First-principles data

Calculations on K (Cmcm, orthorhombic) (r2SCAN-relaxed structure, a < b < c) with PBEsol + Boltzmann transport with a constant mean free path (remark: the same calculation in r2SCAN missed its lab check; in the main functional it relaxed into a higher symmetry) yield an ordinary Hall effect (OHE) coefficient in a weak a-axis magnetic field at 295 K (negative for electrons) of -4.87 ×10⁻¹⁰ m³/C, an ordinary Hall coefficient for B ∥ b and ω_cτ ≪ 1 at 295 K (R_H < 0 for electrons) of -4.85 ×10⁻¹⁰ m³/C, a low-field ordinary Hall coefficient R_H at 295 K for B ∥ c of -4.79 ×10⁻¹⁰ m³/C and a low-field ordinary Hall constant at 295 K, averaged over field directions (positive if hole-like) of -4.83 ×10⁻¹⁰ m³/C.
With r2SCAN + Boltzmann transport with a constant relaxation time, we obtain for NbRh (P2/m) (r2SCAN structure, axes b < a < c) (remark: this method missed its lab check on Hall coefficients for a constant mean free path; the lattice has imaginary phonons at 295 K in one or more functionals) a low-field ordinary Hall constant at 295 K, averaged over field directions (positive if hole-like) of 1.25 ×10⁻¹⁰ m³/C.
With PBEsol + Boltzmann transport with a constant mean free path, we obtain for Nb7BaO9 (P4/mmm, tetragonal) (DFT-r2SCAN optimised crystal structure) (remark: the same calculation in r2SCAN missed its lab check; so anisotropic that a polycrystal's value can lie far from the mean) an ordinary Hall effect (OHE) coefficient in a weak a-axis magnetic field at 295 K (negative for electrons) of 2.60 ×10⁻¹⁰ m³/C, a low-field ordinary Hall coefficient R_H at 295 K for B ∥ c of -4.04 ×10⁻¹⁰ m³/C and a low-field ordinary Hall constant at 295 K, averaged over field directions (positive if hole-like) of 0.390 ×10⁻¹⁰ m³/C.
With HSE06 + Boltzmann transport with a constant relaxation time, we obtain for Ba3Sn5 (Cmcm) (r2SCAN structure, axes b < a < c) (remark: the same calculation in r2SCAN missed its lab check on Hall coefficients for a constant mean free path) an ordinary Hall effect (OHE) coefficient in a weak a-axis magnetic field at 295 K (negative for electrons) of 8.89 ×10⁻¹⁰ m³/C, an ordinary Hall coefficient for B ∥ b and ω_cτ ≪ 1 at 295 K (R_H < 0 for electrons) of 12.8 ×10⁻¹⁰ m³/C, a low-field ordinary Hall coefficient R_H at 295 K for B ∥ c of -3.95 ×10⁻¹⁰ m³/C and a low-field ordinary Hall constant at 295 K, averaged over field directions (positive if hole-like) of 5.91 ×10⁻¹⁰ m³/C.
Calculations on ordered Mg0.5Zn0.5Ag (Fm-3m, cubic) (DFT-r2SCAN optimised crystal structure) with r2SCAN+SOC + Boltzmann transport with a constant mean free path (remark: the same calculation in r2SCAN missed its lab check) yield an initial slope dρ_H/dB of the ordinary Hall resistivity at 295 K (negative if electron-like) of 0.544 ×10⁻¹⁰ m³/C.
With LAK + Boltzmann transport with a constant mean free path, we obtain for Ni12CaB6 (R-3m, rhombohedral) (DFT-r2SCAN optimised crystal structure) (remark: the same calculation in r2SCAN missed its lab check) an ordinary Hall effect (OHE) coefficient in a weak a-axis magnetic field at 295 K (negative for electrons) of -1.02 ×10⁻¹⁰ m³/C, a low-field ordinary Hall coefficient R_H at 295 K for B ∥ c of 0.380 ×10⁻¹⁰ m³/C and a low-field ordinary Hall constant at 295 K, averaged over field directions (positive if hole-like) of -0.552 ×10⁻¹⁰ m³/C.
Calculations on NbTe4 (P4/mcc, tetragonal) (DFT-r2SCAN optimised crystal structure) with HSE06 + Boltzmann transport with a constant mean free path (remark: the same calculation in r2SCAN missed its lab check; without dispersion, so weakly bound layers or chains may lie too far apart; so anisotropic that a polycrystal's value can lie far from the mean) yield an ordinary Hall effect (OHE) coefficient in a weak a-axis magnetic field at 295 K (negative for electrons) of -8.13 ×10⁻¹⁰ m³/C, a low-field ordinary Hall coefficient R_H at 295 K for B ∥ c of -31.0 ×10⁻¹⁰ m³/C and a low-field ordinary Hall constant at 295 K, averaged over field directions (positive if hole-like) of -15.7 ×10⁻¹⁰ m³/C.
With r2SCAN + Boltzmann transport with a constant mean free path, we obtain for SnPdY (Pnma, orthorhombic) (DFT-r2SCAN optimised structure, b_0 < a_0 < c_0) (remark: this method missed its lab check; a component's sign depends on the scattering that is assumed) an ordinary Hall effect (OHE) coefficient in a weak a-axis magnetic field at 295 K (negative for electrons) of 5.71 ×10⁻¹⁰ m³/C, an ordinary Hall coefficient for B ∥ b and ω_cτ ≪ 1 at 295 K (R_H < 0 for electrons) of -0.444 ×10⁻¹⁰ m³/C, a low-field ordinary Hall coefficient R_H at 295 K for B ∥ c of 3.05 ×10⁻¹⁰ m³/C and a low-field ordinary Hall constant at 295 K, averaged over field directions (positive if hole-like) of 2.77 ×10⁻¹⁰ m³/C.
Calculations on AlPt2 (Pnma, orthorhombic) (DFT-r2SCAN optimised structure, b_0 < a_0 < c_0) with PBEsol + Boltzmann transport with a constant mean free path (remark: the same calculation in r2SCAN missed its lab check; a component's sign depends on the scattering that is assumed) yield an ordinary Hall effect (OHE) coefficient in a weak a-axis magnetic field at 295 K (negative for electrons) of 1.11 ×10⁻¹⁰ m³/C, an ordinary Hall coefficient for B ∥ b and ω_cτ ≪ 1 at 295 K (R_H < 0 for electrons) of 2.87 ×10⁻¹⁰ m³/C, a low-field ordinary Hall coefficient R_H at 295 K for B ∥ c of -0.646 ×10⁻¹⁰ m³/C and a low-field ordinary Hall constant at 295 K, averaged over field directions (positive if hole-like) of 1.11 ×10⁻¹⁰ m³/C.
Calculations on half-Heusler MgNiSb (F-43m) (r2SCAN structure) with HSE06 + Boltzmann transport with a constant relaxation time (remark: the same calculation in r2SCAN missed its lab check on Hall coefficients for a constant mean free path) yield an initial slope dρ_H/dB of the ordinary Hall resistivity at 295 K (negative if electron-like) of 1.65 ×10⁻¹⁰ m³/C.
With PBEsol + Boltzmann transport with electron-phonon scattering, we obtain for tetragonal SnP (remark: the same calculation in r2SCAN missed its lab check on Hall coefficients for a constant mean free path; so anisotropic that a polycrystal's value can lie far from the mean) an ordinary Hall effect (OHE) coefficient in a weak a-axis magnetic field at 295 K (negative for electrons) of -3.18 ×10⁻¹⁰ m³/C, a low-field ordinary Hall coefficient R_H at 295 K for B ∥ c of -2.13 ×10⁻¹⁰ m³/C, a low-field ordinary Hall constant at 295 K, averaged over field directions (positive if hole-like) of -2.83 ×10⁻¹⁰ m³/C and a phonon-limited Hall mobility at 295 K from direction-averaged transport coefficients of 38 cm2/V·s.
With HSE06 + Boltzmann transport with a constant mean free path, we obtain for Al3Pt2 (P-3m1, trigonal) (DFT-r2SCAN optimised crystal structure) (remark: the same calculation in r2SCAN missed its lab check) an ordinary Hall effect (OHE) coefficient in a weak a-axis magnetic field at 295 K (negative for electrons) of 4.12 ×10⁻¹⁰ m³/C, a low-field ordinary Hall coefficient R_H at 295 K for B ∥ c of 4.81 ×10⁻¹⁰ m³/C and a low-field ordinary Hall constant at 295 K, averaged over field directions (positive if hole-like) of 4.35 ×10⁻¹⁰ m³/C.